Calculated properties

densified a-SiO2, one Ne atom, diffusion bottleneck of a single cell, in an Si10O10 ring, centered 1.84 Å from the closest atom of the guest-free glass, closest contact d(Ne–O) = 2.28 Å
functional: rev-vdW-DF2 on r2SCAN+rVV10 geometries
remark: not checked against measurements; the glass is a bond-switching model
permeation energy barrier ΔE_perm (top of the easiest pathway through the glass, with the free gas as zero): 0.94 eV
migration barrier from the lowest-energy site to the highest saddle point on the most favorable path through the glass: 1.01 eV